At the r²SCAN+rVV10 level, Bi6PbTe10 (R-3m) shows a gap slope with pressure of -111 meV/GPa, a calculated gap slope with log volume of 3.26 eV, a calculated least direct gap slope with log volume of 3.26 eV and a hydrostatic bulk modulus of 29.3 GPa.